Computed values

Within PBEsol, a Cu-on-Si substitution (Cu_Si) (next to 6 Co and 3 Ti) in TiCoSi (P-62m) (1/9 substitution) is found to have a unit-cell parameter a of 5.941 angstrom, a c lattice constant of 3.705 angstrom, an average bond length at the dopant site (9 nearest neighbors) of 2.416 angstrom and a relative change in volume per atom of 0.148 %.